We ran r2SCAN meta-GGA on Cu substituting for Si at the Σ3 (112)[1-10] symmetric tilt grain boundary in fluorite CoSi2 (substituting for Si 1.2 Å from the boundary plane, one solute atom per 1.04 nm²) (remark: not checked against measurements) and found that its solute binding energy relative to a substitutional site in bulk CoSi2, negative if bound is -0.59 eV.